Computed values

interstitial F in amorphous In-Ga-Zn oxide (In:Ga:Zn = 1:3:2), at a site where it rests at charge -1 as a fluoride ion, with F bonded to Ga at 1.98 Å, In at 2.37 Å, Fermi level at the conduction band minimum, against ½F2 by DD-PBE0 (remark: a learned potential made the glass; not checked against measurements; one site in one model) → energy required to form the defect in charge state -1 -3.47 eV